First-principles data

Formula	Case	Functional	Remark	Shortest adsorbate-to-substrate Al–Ir bond distance [Å]	Shortest aluminum-aluminum bond from adsorbate to surface [Å]	Shortest adsorbate-to-substrate H–Ir bond distance [Å]	Internal Al-C bond length of the adsorbate [Å]	Internal C-H bond length of the adsorbate [Å]
AlH(CH3) adsorbed on the mixed aluminum/iridium-terminated (110) face of IrAl already covered with 2.9 CH2CHCH2 species per square nanometer	1.02 nm² cell	rev-vdW-DF2	a bond is so stretched that an adsorbate may be little more than its pieces	2.38	2.93	1.64	1.96	1.10